{"formula": "Sn4Si3C", "sg": "P3m1, No. 156", "xc": "r2SCAN", "DOS near EF (about ±0.2 eV) [states/eV per atom]": 0.084}
{"formula": "SrRh2B2N", "sg": "I4/mmm, No. 139", "case": "P = 5 GPa", "xc": "mBEEF", "DOS near EF (about ±0.2 eV) [states/eV per atom]": 0.224}
{"formula": "intermetallic Au5Pt", "sg": "P4/mmm, No. 123", "xc": "r2SCAN", "DOS near EF (about ±0.2 eV) [states/eV per atom]": 0.332}
{"formula": "tungsten titanium carbide WTi3C4", "sg": "Pmm2, No. 25", "xc": "HSE06", "DOS near EF (about ±0.2 eV) [states/eV per atom]": 0.529}
{"formula": "titanium zinc germanide Ti2ZnGe3", "sg": "Amm2, No. 38", "case": "(100)-plane biaxial strain: -2%", "xc": "PBEsol", "DOS near EF (about ±0.2 eV) [states/eV per atom]": 0.492, "strain energy per atom [meV atom⁻¹]": 8.186, "average in-plane stress (tensile positive) [GPa]": -4.502}
{"formula": "hafnium tantalum nickel silicide HfTaNi4Si4", "sg": "Cmmm, No. 65", "case": "P = 10 GPa", "xc": "r2SCAN", "DOS near EF (about ±0.2 eV) [states/eV per atom]": 0.507}
{"formula": "Ga2TeSe", "sg": "R-3m", "case": "+1.5% shear strain between [11-20] and [1-100]", "xc": "PBEsol", "DOS near EF (about ±0.2 eV) [states/eV per atom]": 0.399, "avg. Fermi velocity vF [10⁵ m/s]": 9.585, "strain energy per atom [meV atom⁻¹]": 0.478, "stress in shear [GPa]": 0.430}
{"formula": "LaSc2AlN4", "sg": "R3m", "case": "on the lattice of YSc2AlN4", "xc": "r2SCAN", "DOS near EF (about ±0.2 eV) [states/eV per atom]": 0.022}